Calculated properties

CoSi2(110) slab with Co/Si termination and a NH2 adsorbate layer, A = 1.21 nm² | rev-vdW-DF2 (remark: the surface itself rearranges; at best metastable in rev-vdW-DF2) | work function (14.0 per nm²): 2.51 eV | mean Bader charge per adsorbate (14.0 per nm²): -0.70 e
Ru (P63/mmc), free-standing 0.95 nm thick (11-20) film, 7 atomic layers | r2SCAN (remark: this method missed its lab check on elements' work functions; magnetic here, unlike the bulk, perhaps spuriously) | work function: 4.40 eV
cyclopentadienyl (Cp) adlayer on W(110), A = 1.78 nm² | rev-vdW-DF2 | work function (3.9 per nm²): 3.63 eV | mean Bader charge per adsorbate (3.9 per nm²): -1.16 e
an adlayer of atomic Br on Si-terminated TiSi(210) (axes b < c < a), 0.97 nm² cell | rev-vdW-DF2 (remark: at best metastable in rev-vdW-DF2; lies above a mixture of thinner and denser layers in rev-vdW-DF2) | work function (11.3 per nm²): 5.70 eV | mean Bader charge per adsorbate (11.3 per nm²): -0.42 e
an adlayer of CH3O on Mo/Si-terminated tetragonal MoSi2(110), 1.25 nm² cell | rev-vdW-DF2 | work function (0.8 per nm²): 4.14 eV | mean Bader charge per adsorbate (0.8 per nm²): -0.79 e | work function (2.4 per nm²): 3.70 eV | mean Bader charge per adsorbate (2.4 per nm²): -0.80 e | work function (4.0 per nm²): 3.61 eV | mean Bader charge per adsorbate (4.0 per nm²): -0.68 e
cubic Au (Fm-3m, cubic), free-standing [100] NW (diameter 1.07 nm), 21 atoms per unit cell | r2SCAN (remark: this method missed its lab check on elements' work functions) | work function: 4.98 eV
pseudomorphic niobium on palladium (110), film thickness 1 ML | r2SCAN+rVV10 (remark: the slab's magnetism may be an artefact) | work function: 3.91 eV | shortest distance from the first layer to substrate Pd: 2.60 Å | Bader charge per atom of the first layer: 0.88 e | magnitude of the top layer's Hirshfeld spin moment per atom: 0.71 μB | top layer's d-band centre relative to the Fermi level: 0.19 eV
pseudomorphic nickel on iridium (110), film thickness 1 ML | r2SCAN+rVV10 | work function: 4.53 eV | shortest distance from the first layer to substrate Ir: 2.47 Å | Bader charge per atom of the first layer: 0.27 e | magnitude of the top layer's Hirshfeld spin moment per atom: 0.97 μB | top layer's d-band centre relative to the Fermi level: -1.70 eV